DFT results

## C$_{10}$H$_6$Br$_2$AgI$_4$N$_2$ (P-1)
r2SCAN+D3(BJ)-ATM results
remark: doubtful: the average over energy may be far from the value at the Fermi level itself, and can even change the other way
mean density of states in a window of roughly ±0.4 eV centred on E$_F$: 0.113 states/eV per atom

## Sc$_5$GeTe$_4$ (I4/m), +4.5% shear strain between [100] and [001]
PBEsol results
calculated band-gap energy: 0.00 eV